## amorphous gallium zinc oxide with an atomic Ga:Zn ratio of 1:2, O atom (neighbours Zn at 1.90 Å (which has 4 O), Zn at 1.96 Å (4 O), Zn at 1.96 Å (4 O); 5.65 Å from the defect) at an O vacancy holding one H (charge 0; as H on metal; the missing O was bonded to 2 Ga and 1 Zn; nearest metals Zn at 1.6 Å, Ga at 2.0 Å, Ga at 2.6 Å, Ga at 3.2 Å and Zn at 3.2 Å)
LAK on r2SCAN geometries results
remark: a learned potential made the glass; it may ionize in a larger cell; this form is never the stable one in HSE06
integrated s spin density within the atom's PAW sphere: 0.006 electrons
on-site p spin magnetisation within the PAW radius: 0.054 electrons

## monoclinic HfO2 (P21/c, #14), defect pair of a strontium dopant on a hafnium site and lithium at an interstitial site, charge 0, spin 1/2, about C1 symmetry, nucleus: Li with 4 O at 1.83 to 2.01 Å and 3 Hf at 2.57 to 2.76 Å, part of the defect, 2.79 Å from the atom with the most spin
r2SCAN on HSE06 geometries results
remark: this charge is never the stable one
isotropic HFCC of ⁷Li: -1.72 MHz
⁷Li dipolar hyperfine coupling T (A∥ = a_iso + 2T): 1.58 MHz
CQ(⁷Li): -0.25 MHz
spin-up minus spin-down electron count in the atom's Voronoi cell: -0.004 electrons

## anatase TiO2(001) hydroxylated to 4.7 terminal OH groups/nm², N atom (in C8H24N4Ta; bonded to 2 C and Ta; one of 4 alike) of the adsorbed product of the step O-H* + Ta(NMe2)5 → O-Ta(NMe2)4* + HNMe2, surface coverage 0.78 nm⁻²
HSE06 ΔSCF on r2SCAN+rVV10 geometries results
remark: its lab check passed, but had no case like this; the real surface's full reconstruction is left out; the product may have lower forms
BE(N 1s) relative to E_vac of the surface prior to adsorption (single-line experimental calibration): 403.71 eV

## amorphous multicomponent oxide with In, Ga and Zn cations in a mole ratio of 4:2:3, O atom (neighbours Zn at 2.05 Å (which has 4 O), Zn at 2.10 Å (4 O), In at 2.13 Å (3 O), In at 2.16 Å (5 O); 3.5 Å from the defect) at an O vacancy holding one H (charge 0; as H on metal; the missing O was bonded to 3 In and 1 Zn; nearest metals In at 1.9 Å, In at 2.4 Å, Zn at 2.5 Å, In at 2.6 Å and Zn at 3.6 Å)
LAK on r2SCAN geometries results
remark: a learned potential made the glass; it may ionize in a larger cell; this form is never the stable one in HSE06
integrated s spin density within the atom's PAW sphere: 0.006 electrons
on-site p spin magnetisation within the PAW radius: 0.061 electrons

## O vacancy with added N near the interface of amorphous Al2O3 on monolayer MoS2, at a depth of 1.5 Å in amorphous Al2O3 from interface 1
TASK results
remark: one site in one model; the glass itself may hold the carrier; includes a wider rearrangement of the stack; its depth differs with its charge; the same calculation in HSE06 missed its lab check
(+1/0) charge transition level above the VBM of monolayer MoS2: 0.21 eV

## W(110), with half a layer of O in threefold hollows (2×1), surface W atom (bonded to O and 10 W, and to C of the adsorbate; 1.1 Å below the adsorbate-free surface's top heavy atom) beside the adsorbed product of the step ZnEt2 → ZnEt* + Et*, coverage 0.88 per nm²
RPBE ΔSCF on r2SCAN+rVV10 geometries results
remark: its lab check passed, but had no case like this; the product may have lower forms
W 4f7/2 BE (vs. EF, one-point calibration to experiment): 31.56 eV
W 4f7/2 binding energy shift relative to the substrate peak: 0.17 eV

## Ni2Al3 (P-3m1, #164), manganese dopant on a nickel site, chemical potentials bounded by the elemental phases or spontaneous vacancy formation, competing compounds not considered
optB86b-vdW on r2SCAN geometries results
remark: not checked against measurements
dissolution energy of Mn from bulk Mn (Ni-rich): 1.82 eV
dissolution energy of Mn from bulk Mn (Al-rich): 0.27 eV

## amorphous multicomponent oxide with In, Ga and Zn cations in a mole ratio of 1:3:6, Ga atom (bonded to 4 O; to 5 O without the defect; 3.22 Å from the defect) at an O vacancy holding two H (charge +2; as one H on metal and a hydroxyl; the missing O was bonded to 1 Ga and 3 Zn; nearest metals Ga at 1.6 Å, Zn at 2.1 Å, Zn at 2.1 Å, Zn at 2.6 Å and In at 3.4 Å)
HSE06 on r2SCAN geometries results
remark: such values missed their lab check; a learned potential made the glass
⁷¹Ga quadrupolar coupling constant C_Q: 26.8 MHz

## gaseous MoO2Et, name: ethyldioxomolybdenum
binary-encounter-Bethe (BEB) theory on G0W0 levels//ωB97X-D3(BJ) results
remark: not checked against measurements
total ionisation cross section σ_ion for 10 eV electrons: 0.123 Å²
total ionisation cross section σ_ion for 12 eV electrons: 0.567 Å²
total ionisation cross section σ_ion for 15 eV electrons: 1.97 Å²
total ionisation cross section σ_ion for 20 eV electrons: 4.90 Å²
total ionisation cross section σ_ion for 30 eV electrons: 9.15 Å²
total ionisation cross section σ_ion for 50 eV electrons: 12.8 Å²

## HfZrO4 (Pc, #7), antimony dopant on a hafnium site, total magnetic moment 1 μB for q = -4 and 0 μB for q = -5
DFT (r2SCAN) results
remark: one charge is never the lowest (negative U); the same atoms are lower as another defect; an unsure charge correction; this method missed its lab check
(-4/-5) transition level above the valence band: 4.13 eV
(-4/-5) transition level below the conduction band: 0.34 eV

## single indium atom on the (211) face of molybdenum
r2SCAN+rVV10 results
remark: this method missed its lab check on metal adatoms; the slab's magnetism may be an artefact
Eb of the adatom relative to the free atom (negative = bound): -3.963 eV

## aqueous Zn(OH)(H2O)2-SH + HCl reaction (Zn–S cleavage, ZnS cluster model), pathway with the new ligand coordinating to the metal first, 3 additional explicit waters, preformed etchant complex at 1 mol/L
PBE0-D3(BJ)/SMD//B3LYP-D4 results
remark: this method missed its lab check; includes the metal's uptake of water; the metal may hold too few waters
complexation free energy at 25 °C (reactant complex minus separated reactants): -67.2 kJ mol⁻¹
ΔG_TS1 relative to the sum of the isolated reactants (Zn–Cl bond making, T = 25 °C): -44.3 kJ mol⁻¹
free energy at 25 °C of the intermediate with the bond unbroken and a new non-aqua ligand on the metal centre, relative to the isolated reactants: -82.0 kJ mol⁻¹
ΔG(isolated reactants → transition state 2) for cleavage of the Zn–S bond at 25 °C: -17.2 kJ mol⁻¹
Gibbs free energy change from the separated reactants to the product complex at 25 °C: -38.0 kJ mol⁻¹

## Zn vacancy with added 2 H near the interface of amorphous Al2O3 on ZnO(11-20), located in ZnO, interface 1 at a distance of 2.3 Å
hybrid DFT (HSE06) results
remark: one site in one model; not checked against measurements
binding energy (positive if bound) relative to 2 separate atoms of interstitial H 5.5 Å into the ZnO (Fermi level at mid-gap of ZnO): 4.78 eV
binding energy (positive if bound) relative to 2 separate atoms of interstitial H 5.5 Å into the ZnO (Fermi level at the CBM of ZnO): 4.87 eV

## V_O defect in amorphous In-Ga-Zn oxide, In/Ga/Zn = 2/1/3, site mean
hybrid DFT (HSE06) results
remark: a learned potential made the glass; not checked against measurements; the RPA puts such levels lower in energy; leaves out sites that trap nothing, so probably too deep for the whole film; some of its traps are shallow in r2SCAN, and may ionise in a larger cell
(+2/0) transition level below the conduction band: -0.31 eV

## bare CaO(100), reaction CaCl2(py)* + pyridine(g) → CaCl2(py)2* (py = pyridine) at a top Ca atom (originally bonded to 5 O), 1.37 nm² cell
HSE06-D3(BJ)//r2SCAN+rVV10 results
remark: not checked against measurements; a state may be metastable; crowded by its periodic images
energy change on ligand uptake: -0.15 eV

## InP(110) (clean surface), surface P atom (bonded to H and 3 In; 0.4 Å below the adsorbate-free surface's top heavy atom) beside the adsorbed product of the step H2S → SH* + H* (H2S dissociates at a bond to H), surface coverage 0.68 nm⁻²
PBEsol ΔSCF on r2SCAN+rVV10 geometries results
remark: its lab check passed, but had no case like this; the product may have lower forms
BE(P 2p3/2) relative to E_vac of the surface prior to adsorption (single-line experimental calibration): 134.13 eV
P 2p3/2 binding energy shift relative to the substrate peak: 0.62 eV